Within r2SCAN with spin–orbit coupling, Mg3Ni2Ga [Fd-3m] (r2SCAN structure) is found to have a ballistic conductance per area (across the (001) plane) of 0.480 ×10¹⁵ S/m², a ballistic conductance per area (across the (110) plane) of 0.503 ×10¹⁵ S/m² and a ballistic conductance per area (across the (111) plane) of 0.479 ×10¹⁵ S/m².

Within r2SCAN+rVV10, a gain peak (mostly the As-H stretch of AsH2 bonded to Ge; the lower in wavenumber of 2 such) in the infrared difference spectrum (after less before, reacting groups only, field normal to the surface, 20 cm-1 line width) of the step AsH3(g) → AsH2* + H* (at neighbouring atoms of two dimers in one row (bare Ge and bare Ge)) on bare silicon (001) surface with a 2×1 reconstruction (in-plane cell area of 2.4 nm²) (remark: the product may have lower forms) is found to have a harmonic wavenumber of 2119 cm-1.

a shorted capacitor of polar (Pca21) Hf0.5Zr0.5O2 (001) between Ag(111) electrodes (8 cation planes thick, ordered alloy, fcc Ag strained to fit the film, abrupt single-domain model, polarization counted from cubic fluorite, at the interface that the polarization points toward) was studied in r2SCAN+rVV10 (remark: not checked against measurements), where its areal density of contacts from the film's O to the electrode's Ag equals 1.3 per nm², its shortest length of contacts from the film's O to the electrode's Ag equals 2.46 Å, its mean length of contacts from the film's O to the electrode's Ag equals 2.46 Å, its areal density of contacts from the film's Zr to the electrode's Ag equals 11.4 per nm², its shortest length of contacts from the film's Zr to the electrode's Ag equals 2.94 Å and its mean length of contacts from the film's Zr to the electrode's Ag equals 3.25 Å.

Within HSE06 ΔSCF, an O atom (bonded to 3 Si at 1.82 to 1.83 Å; 5.0 Å from the defect's centre; 3.3 Å into the amorphous SiO2 from the interface) at an O vacancy (charge +2; 0.5 Å into the monoclinic HfO2 from the interface) in a stack of m-phase HfO₂(001) on an amorphous SiO₂ layer (remark: atoms' shifts narrowly missed their lab check; one small model of the interface; atoms move off their sites; includes this model's interface dipole; not converged with the cell's size) is found to have a core-level O 1s binding-energy shift (relative to the mean line inside the monoclinic HfO2 without the defect) of 4.46 eV.